DFT results

According to MACE-MPA-0 (machine-learned potential), B2BaGa2O7 in Cmcm, #63 (-1.5% biaxial strain in the (001) plane) has a strain energy per atom of 3.692 meV per atom and an average in-plane normal stress (+ tensile, − compressive) of -3.072 GPa.
At the GFN1-xTB (tight binding) level, Pb7SSe5Te in R3m (+3% uniaxial strain along [0001]) shows a strain energy per atom of 2.237 meV per atom and a stress along the uniaxial loading direction (positive for tension) of 0.931 GPa.
According to TM, blue gold (AuIn2) (-1.5% biaxial strain in the (110) plane) (remark: doubtful) has a strain energy per atom of 2.547 meV per atom.
According to DFT-PBEsol, S2SeTeZn4 in P3m1, #156 (+2% uniaxial strain along [0001], other dimensions held) has a strain energy per atom of 2.974 meV per atom and a stress along the uniaxial loading direction (positive for tension) of 2.485 GPa.
According to PET-OMat-S (machine-learned potential), Mo2IrAg2Pt3 in Pmm2 (-2% uniaxial strain along [001]) has a strain energy per atom of 4.785 meV per atom and a stress along the uniaxial loading direction (positive for tension) of -4.390 GPa.
At the DFT (LDA) level, FeGa4Sc2Sn2 in I4/mmm, #139 (+0.75% biaxial strain in the (001) plane) shows a strain energy per atom of 1.231 meV per atom and an average in-plane normal stress (+ tensile, − compressive) of 1.369 GPa.
At the PET-OMAD-S+D3(BJ) (machine-learned potential) level, MoN4Na2Si in I-4, #82 (+4.5% biaxial strain in the (001) plane) shows a strain energy per atom of 18.83 meV per atom and an average in-plane normal stress (+ tensile, − compressive) of 4.897 GPa.
According to DFT-PBEsol, Al4As2CdP2S in Pm, #6 (+0.75% biaxial strain in the (001) plane) has a strain energy per atom of 1.117 meV per atom and an average in-plane normal stress (+ tensile, − compressive) of 1.137 GPa.
According to PET-OMat-S (machine-learned potential), MoRu12 in Im-3, #204 (-0.75% biaxial strain in the (001) plane) has a strain energy per atom of 2.358 meV per atom and an average in-plane normal stress (+ tensile, − compressive) of -3.573 GPa.
According to DFT-PBEsol, beta-BaCu2S2 (+0.75% uniaxial strain along [110]) has a strain energy per atom of 0.206 meV per atom and a stress along the uniaxial loading direction (positive for tension) of 0.532 GPa.
At the PET-OMat-S (machine-learned potential) level, CoIn6 in P4/mmm, #123 (-1% uniaxial strain along [100]) shows a strain energy per atom of 0.243 meV per atom and a stress along the uniaxial loading direction (positive for tension) of -0.350 GPa.
At the PET-OMAD-S (machine-learned potential) level, Pb4CdTe5 in I4/mmm (+1% biaxial strain in the (001) plane) shows a strain energy per atom of 2.149 meV per atom and an average in-plane normal stress (+ tensile, − compressive) of 1.044 GPa.
According to DFT-r2SCAN, AgMoNb2Ru4 in P4/mmm, #123 (-3% biaxial strain in the (001) plane) (remark: doubtful) has a strain energy per atom of 8.032 meV per atom.
At the MACE-MPA-0 (machine-learned potential) level, Hf2Ir2Co2GaAl in P-4m2 (-2.4% biaxial strain in the (001) plane, other dimensions held) shows a strain energy per atom of 25.10 meV per atom and an average in-plane normal stress (+ tensile, − compressive) of -12.05 GPa.
According to DFT-r2SCAN, F2O9Pb2Ti4 in C2/m, #12 (+2% biaxial strain in the (010) plane) has a strain energy per atom of 5.154 meV per atom and an average in-plane normal stress (+ tensile, − compressive) of 3.556 GPa.
At the DFT-PBEsol level, tetragonal thallium indium ditelluride (-3% biaxial strain in the (100) plane) shows a strain energy per atom of 10.57 meV per atom and an average in-plane normal stress (+ tensile, − compressive) of -1.826 GPa.